TlF (space group Fm-3m)
functional: GGA-PBE
computed bandgap energy: 1.95 eV